{"compound": "amorphous In-Ga-Zn oxide (In:Ga:Zn = 1:4:1)", "system": "O atom (bonded to 3 Ga; 3.52 Å from the defect) at an O vacancy holding one H (charge -1; as H on metal; the missing O was bonded to 2 Ga and 1 Zn; nearest metals Ga at 1.3 Å, Ga at 1.7 Å, Zn at 2.1 Å, Ga at 3.0 Å and Ga at 3.5 Å)", "method": "HSE06 on r2SCAN geometries", "remark": "such values missed their lab check; a learned potential made the glass; metals trap two of the electrons, and in HSE06 such forms are almost never as stable as charge +1", "¹⁷O quadrupolar coupling constant C_Q [MHz]": 6.40}
{"compound": "a-InGaO (In:Ga = 1:5)", "system": "O atom (bonded to 1 In and 2 Ga at 1.81 to 2.10 Å), pristine structure from quench run 6", "method": "LAK on r2SCAN geometries", "remark": "such values missed their lab check; a learned potential made the glass", "¹⁷O quadrupolar coupling constant C_Q [MHz]": 4.66}